Computed values

* orthorhombic PbGa2Te4 (Cccm): r2SCAN+rVV10 density 6.40 g/cm³, energy above competing phases 22 meV/atom, cohesive energy 3.14 eV/atom
* orthorhombic Ho2Ir2Al (Immm): r2SCAN density 12.45 g/cm³, energy above competing phases -24 meV/atom, states at Fermi level 0.43 per eV per atom
* AcHg2In (Cmcm): r2SCAN+rVV10 density 11.17 g/cm³, energy above competing phases 36 meV/atom, cohesive energy 2.51 eV/atom, states at Fermi level 0.50 per eV per atom
* NaTe2IO8 (C2/c): r2SCAN density 5.45 g/cm³, cohesive energy 3.38 eV/atom
* orthorhombic ThCu6Al6 (Immm): r2SCAN density 6.72 g/cm³, energy above competing phases 24 meV/atom, cohesive energy 4.26 eV/atom, states at Fermi level 0.27 per eV per atom
* monoclinic Ca2MnSnO6 (P21/c): r2SCAN+U density 5.12 g/cm³, energy above competing phases 24 meV/atom
* tetragonal CuInGeSe4 (I-4): r2SCAN+rVV10 density 5.35 g/cm³, energy above competing phases -4 meV/atom, cohesive energy 3.54 eV/atom
* monoclinic Zn2As2O7 (C2/m): r2SCAN density 4.98 g/cm³, energy above competing phases 14 meV/atom, cohesive energy 4.03 eV/atom
* tetragonal Mg4In2N (I41/amd): r2SCAN density 4.45 g/cm³, energy above competing phases 14 meV/atom, cohesive energy 2.75 eV/atom, states at Fermi level 0.13 per eV per atom
* trigonal TlTi3Te6 (P-3m1): r2SCAN density 6.43 g/cm³, energy above competing phases 16 meV/atom, cohesive energy 3.72 eV/atom, states at Fermi level 0.51 per eV per atom
* ScNb2O6 (P21/c): r2SCAN density 5.08 g/cm³, energy above competing phases 45 meV/atom, cohesive energy 6.88 eV/atom, states at Fermi level 0.33 per eV per atom
* orthorhombic ordered CuTe0.25S0.75 (Pmn21): r2SCAN+rVV10 density 5.33 g/cm³, energy above competing phases 40 meV/atom, cohesive energy 3.72 eV/atom, states at Fermi level 0.68 per eV per atom